Simulation summary

## LaNi5Al2 (I4/mmm)
r²SCAN results
density of states within about 0.2 eV of the Fermi energy: 0.413 states/eV per atom